transition-state theory on rev-vdW-DF2//r2SCAN+rVV10 (no better than guessing on published processes) run on bare C54-TiSi2(001) vs. a-SiO2 (4.1 OH/nm²), initial uptake of HfCl4 after the inhibitor trimethoxy(propyl)silane (100 Pa; a full layer wherever it stays), precursor partial pressure 10 Pa (remark: this method missed its lab check on sticking probabilities; first steps on ideal surfaces, not a film's selectivity; one patch of a glass that a learned potential made; the slab has a lower form; this approach missed its lab check on selectivity; uptake on TiSi2(001) is rough) finished: log10 of the uptake rate on TiSi2(001) over that on SiO2 at 150 °C = 0.1, log10 of the uptake rate on TiSi2(001) over that on SiO2 at 250 °C = 0.4, log10 of the uptake rate on TiSi2(001) over that on SiO2 at 350 °C = 1.0